We ran r2SCAN on Eu2AlTiO6 (space group P21/c) and found that its field gradient Vzz (Al) is -0.11 ×10²¹ V/m², its field gradient's asymmetry (Al) is 0.47, its quadrupole coupling size (Al) is 0.373 MHz, its highest NQR line (Al) is 0.108 MHz, its field gradient Vzz (Ti) is -0.35 ×10²¹ V/m² and its field gradient's asymmetry (Ti) is 0.16.

We ran r2SCAN on HfZr3Se6 (space group C2/m) and found that its field gradient Vzz (Hf) is 8.50 ×10²¹ V/m², its field gradient's asymmetry (Hf) is 0.24, its quadrupole coupling size (Hf) is 693 MHz and its highest NQR line (Hf) is 148 MHz.

We ran r2SCAN on Ba3BiSn2O9 (space group P-3m1) and found that its field gradient Vzz (Bi) is 0.10 ×10²¹ V/m², its field gradient's asymmetry (Bi) is 0.00, its quadrupole coupling size (Bi) is 1.05 MHz, its highest NQR line (Bi) is 0.174 MHz, its field gradient Vzz (Sn) is -0.53 ×10²¹ V/m² and its field gradient's asymmetry (Sn) is 0.00.

When Y2PdCu (space group P21/m) is calculated with r2SCAN, the field gradient Vzz (Pd) is -8.49 ×10²¹ V/m², the field gradient's asymmetry (Pd) is 0.15, the quadrupole coupling size (Pd) is 135 MHz, the highest NQR line (Pd) is 40.5 MHz, the field gradient Vzz (Cu) is -4.04 ×10²¹ V/m² and the field gradient's asymmetry (Cu) is 0.34.

When Ca2ScPt4Al3 (space group P-4m2) is calculated with r2SCAN, the field gradient Vzz (Ca) is 1.25 ×10²¹ V/m², the field gradient's asymmetry (Ca) is 0.05, the quadrupole coupling size (Ca) is 1.24 MHz, the highest NQR line (Ca) is 0.265 MHz, the field gradient Vzz (Sc) is 2.27 ×10²¹ V/m² and the field gradient's asymmetry (Sc) is 0.00.

We ran r2SCAN+U on Tl2PbNpI8 (space group P2/m) and found that its field gradient Vzz (Tl) is 12.2 ×10²¹ V/m², its field gradient's asymmetry (Tl) is 0.20, its field gradient Vzz (Pb) is -18.3 ×10²¹ V/m² and its field gradient's asymmetry (Pb) is 0.24.

When YMg2SnN (space group P4/mmm) is calculated with r2SCAN, the field gradient Vzz (Sn) is 8.54 ×10²¹ V/m², the field gradient's asymmetry (Sn) is 0.00, the field gradient Vzz (N) is -4.16 ×10²¹ V/m², the field gradient's asymmetry (N) is 0.00, the quadrupole coupling size (N) is 2.06 MHz and the highest NQR line (N) is 1.54 MHz.

We ran r2SCAN+U on NiOsF6 (space group R-3) and found that its field gradient Vzz (Ni) is -2.07 ×10²¹ V/m², its field gradient's asymmetry (Ni) is 0.60, its quadrupole coupling size (Ni) is 8.10 MHz, its highest NQR line (Ni) is 4.29 MHz, its field gradient Vzz (F) is 15.7 ×10²¹ V/m² and its field gradient's asymmetry (F) is 0.06.

We ran r2SCAN+rVV10 on BaSrPbBr6 (space group P-31c) and found that its field gradient Vzz (Ba) is 2.60 ×10²¹ V/m², its field gradient's asymmetry (Ba) is 0.00, its quadrupole coupling size (Ba) is 14.8 MHz, its highest NQR line (Ba) is 7.42 MHz, its field gradient Vzz (Sr) is 0.80 ×10²¹ V/m² and its field gradient's asymmetry (Sr) is 0.00.

When Y3MnAl3Si2 (space group P-62m) is calculated with r2SCAN, the field gradient Vzz (Y) is -2.74 ×10²¹ V/m², the field gradient's asymmetry (Y) is 0.69, the field gradient Vzz (Mn) is -2.64 ×10²¹ V/m², the field gradient's asymmetry (Mn) is 0.00, the quadrupole coupling size (Mn) is 21.1 MHz and the highest NQR line (Mn) is 6.32 MHz.

When K3La3TiS8 (space group R-3m) is calculated with r2SCAN+rVV10, the field gradient Vzz (K) is -1.79 ×10²¹ V/m², the field gradient's asymmetry (K) is 0.37, the quadrupole coupling size (K) is 2.61 MHz, the highest NQR line (K) is 1.34 MHz, the field gradient Vzz (La) is 10.4 ×10²¹ V/m² and the field gradient's asymmetry (La) is 0.19.

When Ag2Ga5Al4 (space group C2/m) is calculated with r2SCAN, the field gradient Vzz (Ag) is -3.84 ×10²¹ V/m² and the field gradient's asymmetry (Ag) is 0.66.